| Formula | System | Method | Remark | Result |
|---|---|---|---|---|
| Ge(111):H (1 H per top Ge) | etch step (*Ge)SiH2Cl + H2O(g) → *GeH + SiH2Cl(OH)(g) (H2O breaking the last Si-Ge back bond), 1.25 nm² cell | r2SCAN+rVV10 | its k-points omit Γ, so the gap may be too wide | highest occupied level of the slab relative to the vacuum level before reaction -4.82 eV; energy of the lowest unoccupied state of the initial slab, referenced to vacuum -3.33 eV; vacuum-referenced energy of the slab's highest occupied state after reaction and desorption of any volatile product -4.69 eV |
| bare siloxane-terminated α-quartz SiO<sub>2</sub>(0001) | reaction Ta(NMe2)5 → Ta(NMe2)4* + NMe2* (dissociative adsorption), 1.44 nm² cell | r2SCAN+rVV10 | one edge is a state of the slab's back | highest occupied level of the slab relative to the vacuum level before the reaction -8.78 eV; E<sub>LUMO</sub> of the slab vs. vacuum (before the step) -2.26 eV |
| adsorbate-free β-Si<sub>3</sub>N<sub>4</sub>(0001) | etch step CHF3(g) → CHF (on 1 N) + 2 F (each on 1 Si), with the surface's Si-N parted, and Si-N and Si-N formed (CHF3 breaking its C-F bond), 1.50 nm² cell | r2SCAN+rVV10 | the surface is metastable, as it has a lower form | highest occupied level of the slab relative to the vacuum level before reaction -6.21 eV; energy of the lowest unoccupied state of the initial slab, referenced to vacuum -3.33 eV; dipole change Δμ per cell along the outward surface normal (TS minus starting surface) 0.53 e Å; Hirshfeld partial charge on the reacting silicon in the transition state 0.45 e |
| AlN(0001), with three F for every four top Al atoms | etch step *AlF + HCl(g) → *AlF-Cl + H (on 1 N), where Cl is shared with Al (HCl splitting its H-Cl bond), at a site with one Al that starts bonded to F at 1.67, N at 1.91, N at 1.93 and N at 1.93 Å, 1.00 nm² cell | r2SCAN+rVV10 | one edge is a state of the slab's back; the polar slab has an unscreened field | highest occupied level of the slab relative to the vacuum level before reaction -8.38 eV; energy of the lowest unoccupied state of the initial slab, referenced to vacuum -4.92 eV |
| (100) surface of Si<sub>0.5</sub>Ge<sub>0.5</sub> in the 2×1 reconstruction with one Cl at each end of every dimer | etch step (*Ge)SiCl3 + *Ge-Cl → *Ge + *Ge + SiCl4(g) (SiCl4 leaving, with a neighbour's Cl; once the site has reacted with 2 Cl2), at the Si that starts bonded to Cl at 2.07, Cl at 2.07, Cl at 2.08, Cl at 2.68 and Ge at 2.55 Å, whose 2.55 Å bond breaks, 1.22 nm² cell | r2SCAN+rVV10 | includes the strain of a crowded layer; its k-points omit Γ, so the gap may be too wide; may include the relief of strain in an etched pit; one random arrangement of the alloy | vacuum-referenced energy of the slab's highest occupied state after reaction and desorption of any volatile product -6.44 eV; lowest unoccupied eigenvalue of the reacted slab, referenced to the vacuum level, with no gas-phase products present -5.69 eV |
| pristine (110) facet of GaP | reaction GaCl(g) → GaCl* (adsorption of a growth species), 1.25 nm² cell | r2SCAN+rVV10 | its k-points omit Γ, so the gap may be too wide | highest occupied state of the slab prior to adsorption, with respect to vacuum -5.79 eV; LUMO of the slab before adsorption vs. vacuum -3.92 eV; E<sub>HOMO</sub> − E<sub>vac</sub> of the slab with the molecule adsorbed -5.65 eV; E<sub>LUMO</sub> of the slab after adsorption, referenced to the vacuum level -3.84 eV |
| F/Si(100)-(2×1) with F-Si-Si-F dimers | etch step (*Si)2(*SiF)SiF + CF2(g) → (*Si)(*SiF)SiF-CF2-*Si (CF2 inserting into the Si-Si back bond), 1.18 nm² cell | r2SCAN+rVV10 | its k-points omit Γ, so the gap may be too wide | highest occupied level of the slab relative to the vacuum level before reaction -6.77 eV; energy of the lowest unoccupied state of the initial slab, referenced to vacuum -5.34 eV |
| a-Si<sub>2</sub>N<sub>2</sub>O (1.7 NH<sub>2</sub> nm⁻², 3.4 OH nm⁻², 3.4 NH nm⁻²) | etch step (*N)(*O)2Si(NH2) + HF(g) + NH3(g) → (*N)(*O)SiF(NH2) + *OH + NH3(g) (HF breaking the Si-O back bond, with NH3 as the proton's relay), at the Si that starts bonded to O at 1.63, O at 1.64, N at 1.71 and N at 1.72 Å, whose 1.63 Å bond breaks, 1.18 nm² cell | r2SCAN+rVV10 | its edge-sharing tetrahedra may be unusually reactive; one patch of a glass that a learned potential made; one site of one small amorphous model; the surface is metastable, as it has a lower form | vacuum-referenced energy of the slab's highest occupied state after reaction and desorption of any volatile product -5.79 eV; lowest unoccupied eigenvalue of the reacted slab, referenced to the vacuum level, with no gas-phase products present -1.29 eV; Δμ<sub>⊥</sub> per cell (outward positive, post-step minus pre-step surface, any gas product gone) -0.11 e Å |